Simulation summary

We ran harmonic transition-state theory on rev-vdW-DF2 on the decomposition of chemisorbed or physisorbed AlCl2I to surface-bound AlCl2 and I on Al/Sc-terminated Al3Sc(111) (remark: this method missed its lab check on barriers) and found that its log10 of the forward rate constant in s⁻¹ (200 °C) is 11.7, its log10 of the forward rate constant in s⁻¹ (300 °C) is 11.9, its log10 of the forward rate constant in s⁻¹ (400 °C) is 12.0, its log10 of the backward rate constant in s⁻¹ (300 °C, per site at unit coverages) is 10.4 and its log10 of the reaction probability per collision from the gas (300 °C) is 0.0.
We ran harmonic transition-state theory on rev-vdW-DF2 on breakdown of TiH(NH)F already adsorbed on N/Ti-terminated TiN(100) into TiHF* and NH* (remark: this method missed its lab check on barriers; the saddle has no imaginary mode on a rigid slab) and found that its log10 of the forward rate constant in s⁻¹ (200 °C) is -14.8, its log10 of the forward rate constant in s⁻¹ (300 °C) is -9.9, its log10 of the forward rate constant in s⁻¹ (400 °C) is -6.5 and its log10 of the backward rate constant in s⁻¹ (300 °C, per site at unit coverages) is 8.6.
We ran harmonic transition-state theory on r2SCAN+rVV10//rev-vdW-DF2 on the reaction SiCl2I* → SiCl2* + I* on Si-terminated MnP-type RhSi(011) (axes b < a < c) (remark: the same calculation in rev-vdW-DF2 missed its lab check on barriers) and found that its log10 of the forward rate constant in s⁻¹ (200 °C) is 12.0, its log10 of the forward rate constant in s⁻¹ (300 °C) is 12.1, its log10 of the forward rate constant in s⁻¹ (400 °C) is 12.1 and its log10 of the backward rate constant in s⁻¹ (300 °C, per site at unit coverages) is 6.8.
When the reaction Ta(HN(CH3)2)(N(CH3)2)2(NH2)* → Ta(N(CH3)2)2(NH2)* + HN(CH3)2* on N-terminated ε-TaN(10-11) is calculated with harmonic transition-state theory on RPBE//rev-vdW-DF2, the log10 of the forward rate constant in s⁻¹ (200 °C) is 10.3, the log10 of the forward rate constant in s⁻¹ (300 °C) is 10.8, the log10 of the forward rate constant in s⁻¹ (400 °C) is 11.2 and the log10 of the backward rate constant in s⁻¹ (300 °C, per site at unit coverages) is -5.8.
When the splitting of CHNH* into CH* and NH* on the CoSi2(111) surface with silicon as the outermost layer is calculated with harmonic transition-state theory on r2SCAN+rVV10//rev-vdW-DF2 (remark: the same calculation in rev-vdW-DF2 missed its lab check on barriers), the log10 of the forward rate constant in s⁻¹ (200 °C) is -2.6, the log10 of the forward rate constant in s⁻¹ (300 °C) is 0.2, the log10 of the forward rate constant in s⁻¹ (400 °C) is 2.2 and the log10 of the backward rate constant in s⁻¹ (300 °C, per site at unit coverages) is 9.2.
We ran harmonic transition-state theory on r2SCAN+rVV10//rev-vdW-DF2 on the H-transfer step from adsorbed CH3CH2I to the Mo(110) surface, CH3CH2I* → CH3CHI* + H* (remark: the same calculation in rev-vdW-DF2 missed its lab check on barriers; the path may rise further; only an estimate, as no saddle converged; a reactant or product has no intact minimum; further bonds break past the saddle) and found that its log10 of the forward rate constant in s⁻¹ (200 °C) is 9.5, its log10 of the forward rate constant in s⁻¹ (300 °C) is 9.8, its log10 of the forward rate constant in s⁻¹ (400 °C) is 10.1 and its log10 of the reaction probability per collision from the gas (300 °C) is 0.0.
We ran harmonic transition-state theory on RPBE//rev-vdW-DF2 on the surface reaction Ti(CH3)2(ads) + H(ads) → Ti(CH3)(ads) + CH4(ads) on Si-terminated TiSi(210) (lattice parameters b < c < a) (remark: the saddle is only one stage's, and another may be higher; a lower minimum lies just before the saddle; DFT didn't follow the whole path) and found that its log10 of the forward rate constant in s⁻¹ (200 °C, per site at unit coverages) is 5.4, its log10 of the forward rate constant in s⁻¹ (300 °C, per site at unit coverages) is 6.8 and its log10 of the forward rate constant in s⁻¹ (400 °C, per site at unit coverages) is 7.7.
When the reaction CO* → C* + O* on Si-terminated tetragonal MoSi2(112) is calculated with harmonic transition-state theory on rev-vdW-DF2 (remark: this method missed its lab check on barriers; the surface itself rearranges), the log10 of the forward rate constant in s⁻¹ (200 °C) is 4.2, the log10 of the forward rate constant in s⁻¹ (300 °C) is 5.6, the log10 of the forward rate constant in s⁻¹ (400 °C) is 6.5, the log10 of the backward rate constant in s⁻¹ (300 °C, per site at unit coverages) is 1.2 and the log10 of the reaction probability per collision from the gas (300 °C) is -4.2.
When the O-transfer step from adsorbed OSiO to the Ru(0001) surface, OSiO* → SiO* + O* is calculated with harmonic transition-state theory on RPBE//rev-vdW-DF2, the log10 of the forward rate constant in s⁻¹ (200 °C) is 7.3, the log10 of the forward rate constant in s⁻¹ (300 °C) is 8.4, the log10 of the forward rate constant in s⁻¹ (400 °C) is 9.1 and the log10 of the backward rate constant in s⁻¹ (300 °C, per site at unit coverages) is 7.9.
When the reaction AlCpI2* → AlI2* + (Cp)* on Al/Ir-terminated IrAl(110) is calculated with harmonic transition-state theory on rev-vdW-DF2 (remark: this method missed its lab check on barriers; further bonds break past the saddle), the log10 of the forward rate constant in s⁻¹ (200 °C) is 5.8, the log10 of the forward rate constant in s⁻¹ (300 °C) is 7.2, the log10 of the forward rate constant in s⁻¹ (400 °C) is 8.1, the log10 of the backward rate constant in s⁻¹ (300 °C, per site at unit coverages) is 8.5 and the log10 of the reaction probability per collision from the gas (300 °C) is 0.0.
We ran harmonic transition-state theory on optB88-vdW//rev-vdW-DF2 on the dissociation step *CH3CH2C(C)(O)CHCHC → *CH3CH2C(O)CHCHC + *C on the (211) facet of Rh (remark: the same calculation in rev-vdW-DF2 missed its lab check on barriers) and found that its log10 of the forward rate constant in s⁻¹ (200 °C) is 4.7, its log10 of the forward rate constant in s⁻¹ (300 °C) is 6.2, its log10 of the forward rate constant in s⁻¹ (400 °C) is 7.3 and its log10 of the backward rate constant in s⁻¹ (300 °C, per site at unit coverages) is 1.8.
When the reaction cyclo[C(CCH)CCHCHCH]* → cyclo[C(C)CCHCHCH]* + CH* on Ni/Si-terminated NiSi(111) is calculated with harmonic transition-state theory on rev-vdW-DF2 (remark: this method missed its lab check on barriers; a much lower path may exist), the log10 of the forward rate constant in s⁻¹ (200 °C) is -8.3, the log10 of the forward rate constant in s⁻¹ (300 °C) is -4.5 and the log10 of the forward rate constant in s⁻¹ (400 °C) is -1.9.